First-principles data

[r²SCAN+rVV10 on r²SCAN geometries] added Ru atom in a-MgSiO3, net charge +4, Fermi energy at midgap, cell average over ground-state sites (remark: not checked against measurements; a learned potential made the glass): formation energy in the Ru-rich limit (bulk Ru reference) = 7.16 eV, solution energy (atomic Ru reference) = 0.49 eV
[r²SCAN on HSE06 geometries] beta-silicon nitride (P6_3/m), Si_i center, charge -1, spin 1/2, about Cs symmetry, nucleus: N with 3 Si at 1.74 to 1.76 Å, 3.07 Å from the atom with the most spin, mean of 2 alike (remark: in a test radical the isotropic part was over 25% off the all-electron value): isotropic ¹⁴N hfcc = 3.80 MHz, dipolar hyperfine coupling T of ¹⁴N (A∥ = A_iso + 2T) = 0.94 MHz
[a collision-limit estimate on ωB97M(2)//PBE0-D3(BJ)] gas-phase reaction Co(CF3)(CO)4 → Co(CF3)(CO)3 + CO (remark: not checked against measurements; a ground state's spin is unsure): upper-bound log10 k(p→∞) at 200 °C, with k in s⁻¹ = -0.8, upper-bound log10 k(p→∞) at 300 °C, with k in s⁻¹ = 2.6, upper-bound log10 k(p→∞) at 400 °C, with k in s⁻¹ = 5.1
[PBE0-D3(BJ)//ωB97X-D3(BJ)] gas-phase dissociative ionization e⁻ + Rh(acac)(C4H6) → Rh(acac) + 1,3-C4H6⁺ + 2 e⁻, acac: acetylacetonato, ligand: butadiene (remark: not checked against measurements; a ground state's spin is unsure): thermodynamic threshold energy at 0 K = 11.79 eV
[PBEsol] F at the Σ5 (310)[001] symmetric tilt grain boundary in fcc Rh, solute concentration per unit boundary area: 1.09 nm⁻² (remark: the same calculation in r2SCAN missed its lab check): segregation energy at the most stable site, relative to the most stable site in bulk Rh (negative = bound) = -1.56 eV
[ωB97M-V//ωB97X-D3(BJ)] gaseous W(CO)(NH3)⁻, anion of: ammine(carbonyl)tungsten (remark: spin-contaminated): spin multiplicity of the ground state = 4
[B2GP-PLYP-D3(BJ)//ωB97X-D3(BJ)] ion-pair production in the gas phase (e + NbO2Br → NbOBr⁺ + O⁻ + e) (remark: not checked against measurements): thermodynamic threshold energy at 0 K = 13.22 eV
[LAK + Landauer transport] F at the asymmetric 52.2° grain boundary (3 -4 0)/(2 -11 10) (Σ75) in bcc Mo, lowest arrangement found, 1.34 solute atoms per nm² (remark: the same calculation in r2SCAN missed its lab check on pure metals' clean boundaries): increase in resistance-area product over the clean boundary = 0.090 fΩ m², specific resistance = 1.09 fΩ m², mean electron reflectivity seen from the (3 -4 0) grain = 55.7 %, mean electron reflectivity seen from the (2 -11 10) grain = 55.0 %, Landauer–Büttiker conductance per unit area = 0.5078 ×10¹⁵ S/m²
[PBEsol] Cu (copper) (Fm-3m), substitutional Y (Cu site) at the 1/2⟨110⟩ dislocation of edge character, Burgers vector b = 1/2⟨110⟩, ξ = ⟨112⟩, glide on (111), linear defect density of 1 per 8.7 Å (remark: the same calculation in r2SCAN missed its lab check): segregation energy to the dislocation, sign chosen so that positive means attraction = 0.89 eV
[r²SCAN+rVV10] tetragonal (P42/nmc) ZrO2 with La on 6.25% of the cation sites and Ta on 6.25% of the cation sites, stress-free, one quasi-random Zr28La2Ta2O64 cell (remark: not checked against measurements): average high-frequency dielectric constant ε∞ = 5.09
[r2SCAN] 4H-SiC (P63mc) doped with 7.6×10²⁰ cm⁻³ B (1.56% of the Si sublattice), neutral dopant in a periodic supercell, hexagonal site with 4 C neighbors, undoped r2SCAN lattice parameters, 3m site symmetry, without SOC (remark: the same calculation in HSE06 missed its lab check; another form is close in energy, and other methods may prefer it): m*_opt (holes) = 1.10 mₑ, Drude plasma frequency = 0.972 eV
[rev-vdW-DF2] reaction Ti(N(CH3)2)(Cp)* → Ti(Cp)* + N(CH3)2* on Si-terminated TiSi(210) (axes b < c < a): r(Ti···N) of the scissile bond in the transition structure = 3.36 Å, ν‡ (magnitude of the imaginary frequency, fixed slab) = 78 cm^-1, net adsorbate charge at the transition state from Bader analysis = 0.16 e, E_ZPE(TS) − E_ZPE(IS) = -0.05 eV
[HSE06 on r²SCAN geometries] SiC (silicon carbide) (P6_3mc), substitutional P on the Si site at the C core of the basal 30° Shockley partial dislocation, 4H polytype, Burgers vector 1/3⟨1-100⟩, line along ⟨11-20⟩, glide plane (0001), core structure: glide set, with its core atoms paired along the line, one defect per 12.3 Å of line (remark: the same calculation in r2SCAN missed its lab check in Si): defect–dislocation binding energy for q = +1, positive for attraction = 0.32 eV
[ωB97M(2)//PBE0-D3(BJ)] gas-phase reaction Al(CH3CH(CH2)CH3)2F → Al(CH3CH(CH2)CH3)(CH3)F + CH3CHCH2 (remark: the same calculation in ωB97M-V missed its lab check on main-group barriers): activation enthalpy of an individual reaction step at 298 K = 157.2 kJ/mol
[HSE06 on r²SCAN geometries] amorphous oxide of In and Zn in the atomic ratio 5:1, In atom (bonded to 4 O; 3.01 Å from the defect) at an O vacancy holding one H (charge +1; as H on metal; the missing O was bonded to 3 In and 1 Zn; nearest metals In at 2.0 Å, Zn at 2.5 Å, In at 2.6 Å, In at 2.8 Å and In at 3.0 Å) (remark: such values missed their lab check, which had only other elements; a learned potential made the glass): quadrupole coupling constant C_Q of ¹¹⁵In = 306 MHz
[PBEsol (partly with r²SCAN force constants) + T-matrix and Boltzmann transport] monoclinic hafnia (P2_1/c), C_Hf center, defect charge -4, off-center C resembling an interstitial next to a vacancy, scattering by free carriers excluded, 1e20 defects per cm³, mean over crystal directions (remark: the same calculation in r2SCAN missed its lab check on dopants that give free carriers; the defect's scattering is probably a little low; the host's anharmonic force constants fit less well than usual): relative lowering of the 300 K lattice thermal conductivity = 36 %, additional thermal resistivity at 300 K = 44 m K/kW